- cubic ScAl (Pm-3m), Co_Sc defect: r2SCAN Bader charge of Co -1.89 e, magnetic moment of Co 1.29 μB, relaxation volume -9.6 Å³, shortest Co-Al distance 2.56 Å
- 8-formula-unit SrHfO3 perovskite supercell with 4 Sn substituted for Hf, constant-strain, single-domain values at 0 K for one stress-free quasirandom P-1 structure, pseudocubic axes ordered a ≤ b ≤ c: r2SCAN+rVV10 with PBEsol's Born charges and ε∞ (remark: this method missed its lab check) mean static permittivity 20.4, static permittivity along a 20.7, static permittivity along b 20.5, static permittivity along c 20.2
- amorphous SiO2 with a surface OH density of 4.1 nm⁻², reaction O-SiMe2Cl* + H2O → O-SiMe2(OH)* + HCl (co-reactant's ligand exchange; following O-H* + SiMe2Cl2 → O-SiMe2Cl* + HCl; the grafted Si is bonded to one O of the surface), cell area 1.45 nm²: r2SCAN+rVV10 (remark: one patch of a glass that a learned potential made; so low a frequency is only rough) lower bound on the transition state's imaginary frequency 54 cm-1
- Ge(111), with one H on each top Ge atom, etch step (*Ge)SiCl3 + HF(g) → *GeH + SiCl3F(g) (HF breaking the last Si-Ge back bond), 1.25 nm² cell: HSE06-D3(BJ)//r2SCAN+rVV10 (remark: its k-points omit Γ, so the gap may be too wide) theoretical gap of the thin slab with its surface states (before the step) 1.82 eV, highest occupied level of the slab (before the step, relative to vacuum) -5.17 eV, lowest unoccupied level of the slab (before the step, relative to vacuum) -3.34 eV, theoretical gap of the thin slab with its surface states (at the transition state) 1.83 eV, theoretical gap of the thin slab with its surface states (after the step, with any gaseous product gone) 1.82 eV, highest occupied level of the slab (after the step, with any gaseous product gone, relative to vacuum) -4.87 eV
- wurtzite GaN (P63mc), F on N's site next to F on N's site, charge +1, spin 1/2, about C1 symmetry, nucleus: Ga with 3 N at 1.95 to 1.99 Å, with the most spin: HSE06 (remark: this charge is never the stable one; the isotropic part lacks core polarization) principal ⁶⁹Ga hyperfine value (smallest in size) 1044 MHz, principal ⁶⁹Ga hyperfine value (middle in size) 1046 MHz, principal ⁶⁹Ga hyperfine value (largest in size) 1194 MHz
- (100)-oriented Si0.5Ge0.5 with a bare surface (tilted dimers, p(2×2) superstructure), C atom (in C4H10AlO; bonded to 3 H and Al) of reacted AlMe2(OiPr) (split into C4H10AlO (on Ge and Si) and CH3 (on Si)), adsorbed at a surface density of 0.82 × 10¹⁴ per cm²: r2SCAN+rVV10 (remark: one random arrangement of the alloy; other products may be lower) shortest bond length C-H 1.09 Å, longest bond length C-H 1.10 Å, bond length C-Al 1.94 Å, height above the adsorbate-free surface's top heavy atom 1.7 Å
- diamond(100)-(2×1), with one H on each dimer atom, etch step (*C)2(*CH)CH + HF(g) → (*C)2(*CH)CF + H2(g) (HF replacing H), 1.01 nm² cell: HSE06-D3(BJ)//r2SCAN+rVV10 with a ωB97M-V cluster correction (remark: not checked against measurements) adsorption energy before reaction (negative if bound) -0.13 eV, reaction energy (from the separated reactants to the separated products) 0.75 eV, reaction energy (from the separated reactants to the adsorbed products, before desorption) 0.69 eV, desorption energy of the gaseous product 0.06 eV
- a single O adatom on Rh(100): transition-state theory on r2SCAN+rVV10 (remark: this method missed its lab check on barriers; the program warned about an electronic state) rate per path of hopping in the easiest direction (25 °C) 7.8e+07 s⁻¹, rate per path of hopping in the easiest direction (100 °C) 6.3e+08 s⁻¹, rate per path of hopping in the easiest direction (250 °C) 6.6e+09 s⁻¹, rate per path of hopping in the easiest direction (400 °C) 2.4e+10 s⁻¹
- Sb_3 on clean rutile TiO2(110), lowest-energy geometry found, no chemical reaction with the support: r2SCAN+rVV10 (remark: this method missed its lab check; depends on the slab's thickness) binding energy per atom against isolated adatoms (positive if bound) 1.09 eV, energy to detach one atom as an isolated adatom 1.93 eV, binding energy per atom against free atoms (positive if bound) 2.39 eV
- aqueous reaction [Y(NH2OH)(H2O)7]3+ ⇄ [Y(NH2O)(H2O)6]2+ + H2O + H+, ligand, in any protonation state: hydroxylamine: DLPNO-CCSD(T)/CBS//B3LYP-D4 plus ωB97M-V/SMD solvation with no outer waters and a literature proton hydration energy (remark: the same calculation in ωB97M-V/SMD missed its lab check; the method's mean absolute error on like measurements is 4.4 log units) pKa at 25 °C 5.0
- ferroelectric orthorhombic hafnium dioxide, Mg_Hf–Ti_Hf complex, charge -1, spin 1/2, about C1 symmetry, nucleus: Hf with 7 O at 2.02 to 2.25 Å, 2.25 Å from the atom with the most spin: PBEsol on HSE06 geometries (remark: this charge is never the stable one; the electron may be partly the host's own; the isotropic part lacks core polarization) isotropic ¹⁷⁷Hf hyperfine coupling a -12.1 MHz, axial ¹⁷⁷Hf hyperfine coupling b (A∥ = a + 2b) 0.01 MHz
- luzonite Ga0.75Al0.25As, Sn_Al defect, ordered structure, atoms exchanged with the bulk elements: rev-vdW-DF2 with HSE06 band edges (remark: not checked against measurements) formation energy with Fermi level in mid gap 1.34 eV, most stable charge with Fermi level in mid gap 1 e
- otherwise clean GaP(110) surface, reaction PHC(CH3)3* → PH* + H* + CH2C(CH3)2(g) (β-hydride elimination; the group's β H atom goes to a surface P atom that is bonded to its site) at two bonded surface atoms (Ga-PHC(CH3)3 and P-H), 1.25 nm² supercell: rev-vdW-DF2//r2SCAN+rVV10 (remark: not checked against measurements) activation barrier 2.71 eV, reverse barrier (from the adsorbed products) 1.53 eV
- amorphous InGaZnO4 of low density (4.75 g/cm³), Zn atom (bonded to 3 O and 1 H; to 4 O without the defect; 1.90 Å from the defect) at an O vacancy holding two H (charge 0; as two H on metals; the missing O was bonded to 1 In and 3 Zn; nearest metals Zn at 1.8 Å, In at 1.9 Å, Zn at 2.0 Å, Zn at 3.2 Å and Zn at 3.2 Å): LAK on r2SCAN geometries (remark: such values missed their lab check; a learned potential made the glass; includes a lasting rearrangement of the glass) quadrupole coupling C_Q of ⁶⁷Zn -41.0 MHz
- gas-phase ligand exchange SiH(N(CH3)2)3 + BH3 ⟶ SiH2(N(CH3)2)2 + BH2N(CH3)2: ωB97M-V//ωB97X-D3(BJ) (remark: not checked against measurements) activation enthalpy at 298 K (from separated reactants, singlet path) -39.4 kJ/mol
- Ge–O bond rupture on acid hydrolysis of GeH3-OH with H3O⁺ in aqueous medium, associative pathway, 3 additional explicit waters, etchant concentration 1 mol/L: LC-ωPBE-D3(BJ)/SMD//B3LYP-D4 (remark: this method missed its lab check) Gibbs energy barrier at 25 °C (largest rise from the reactants or any minimum reached first) 36.2 kJ/mol, log10 of the Eyring rate per bond in s⁻¹ (25 °C, 1 mol/L of etchant) 6.5